First-principles data

Formula, Case, Theory, Remark, Result
rhenium interstitial in amorphous Ir45Ta55, "relaxation started from the biggest holes in the network, averaged over sites", RPBE on r2SCAN geometries, the same calculation in r2SCAN missed its lab check; a learned potential made the glass; single hops understate the barrier to diffusion, Em of the easiest single hop 1.49 eV
antimony interstitial in amorphous Cu50Ta50, "relaxation started from the biggest holes in the network, averaged over sites", RPBE on r2SCAN geometries, the same calculation in r2SCAN missed its lab check; a learned potential made the glass; single hops understate the barrier to diffusion, Em of the easiest single hop 1.02 eV
zirconium interstitial in amorphous Ta50N32O18, "relaxation started from the biggest holes in the network, averaged over sites", PBEsol on r2SCAN geometries, the same calculation in r2SCAN missed its lab check; a learned potential made the glass; single hops understate the barrier to diffusion, Em of the easiest single hop 1.24 eV
vanadium interstitial in amorphous Ta40W35Si25, "relaxation started from the biggest holes in the network, averaged over sites", RPBE on r2SCAN geometries, the same calculation in r2SCAN missed its lab check; a learned potential made the glass; other atoms move most in some hops; the glass settled further at some sites; single hops understate the barrier to diffusion, Em of the easiest single hop 1.20 eV; solution energy at the easiest hop's saddle against bulk V 1.77 eV
indium interstitial in amorphous TaB2, "relaxation started from the biggest holes in the network, averaged over sites", PBEsol on r2SCAN geometries, the same calculation in r2SCAN missed its lab check; a learned potential made the glass; other atoms move most in some hops; single hops understate the barrier to diffusion, Em of the easiest single hop 2.39 eV; solution energy at the easiest hop's saddle against bulk In 5.77 eV
an extra Ta atom in amorphous W36Si14N50, "relaxed from the largest voids, mean over sites", PBEsol on r2SCAN geometries, the same calculation in r2SCAN missed its lab check; a learned potential made the glass; other atoms move most in some hops; the glass settled further at some sites; single hops understate the barrier to diffusion, Em of the easiest single hop 1.87 eV; solution energy at the easiest hop's saddle against bulk Ta 0.26 eV
an extra Re atom in amorphous ZrB2, "relaxed from the largest voids, mean over sites", PBEsol on r2SCAN geometries, the same calculation in r2SCAN missed its lab check; a learned potential made the glass; single hops understate the barrier to diffusion, Em of the easiest single hop 2.98 eV; solution energy at the easiest hop's saddle against bulk Re 3.03 eV
niobium interstitial in amorphous Hf41Si11N48, "relaxation started from the biggest holes in the network, averaged over sites", RPBE on r2SCAN geometries, the same calculation in r2SCAN missed its lab check; a learned potential made the glass; single hops understate the barrier to diffusion, Em of the easiest single hop 1.27 eV; solution energy at the easiest hop's saddle against bulk Nb 2.26 eV
vanadium interstitial in amorphous Hf41Si11N48, "relaxation started from the biggest holes in the network, averaged over sites", RPBE on r2SCAN geometries, the same calculation in r2SCAN missed its lab check; a learned potential made the glass; single hops understate the barrier to diffusion, Em of the easiest single hop 1.26 eV; solution energy at the easiest hop's saddle against bulk V 1.90 eV
hafnium interstitial in amorphous Ti42Si8N50, "relaxation started from the biggest holes in the network, averaged over sites", DFT-r2SCAN, this method missed its lab check; a learned potential made the glass; some hops end in hardly any well; single hops understate the barrier to diffusion, Em of the easiest single hop 1.85 eV; solution energy at the easiest hop's saddle against bulk Hf 0.22 eV
palladium interstitial in amorphous Ni50Ta50, "relaxation started from the biggest holes in the network, averaged over sites", RPBE on r2SCAN geometries, the same calculation in r2SCAN missed its lab check; a learned potential made the glass; single hops understate the barrier to diffusion, Em of the easiest single hop 1.58 eV
potassium interstitial in amorphous MoN, "relaxation started from the biggest holes in the network, averaged over sites", RPBE on r2SCAN geometries, the same calculation in r2SCAN missed its lab check; a learned potential made the glass; other atoms move most in some hops; the glass settled further at some sites; single hops understate the barrier to diffusion, Em of the easiest single hop 1.55 eV
an extra Na atom in amorphous Hf41Si11N48, "relaxed from the largest voids, mean over sites", DFT-r2SCAN, this method missed its lab check; a learned potential made the glass; other atoms move most in some hops; single hops understate the barrier to diffusion, Em of the easiest single hop 1.13 eV; solution energy at the easiest hop's saddle against bulk Na 1.60 eV
germanium interstitial in amorphous Ta50Si20N30, "relaxation started from the biggest holes in the network, averaged over sites", RPBE on r2SCAN geometries, the same calculation in r2SCAN missed its lab check; a learned potential made the glass; the glass settled further at some sites; single hops understate the barrier to diffusion, Em of the easiest single hop 1.42 eV; solution energy at the easiest hop's saddle against bulk Ge 2.29 eV
gallium interstitial in amorphous Zr41Si11N48, "relaxation started from the biggest holes in the network, averaged over sites", PBEsol on r2SCAN geometries, the same calculation in r2SCAN missed its lab check; a learned potential made the glass; the glass settled further at some sites; some hops end in hardly any well; single hops understate the barrier to diffusion, Em of the easiest single hop 1.10 eV; solution energy at the easiest hop's saddle against bulk Ga 1.52 eV
zinc interstitial in amorphous W4N, "relaxation started from the biggest holes in the network, averaged over sites", RPBE on r2SCAN geometries, the same calculation in r2SCAN missed its lab check; a learned potential made the glass; single hops understate the barrier to diffusion, Em of the easiest single hop 1.85 eV; solution energy at the easiest hop's saddle against bulk Zn 2.81 eV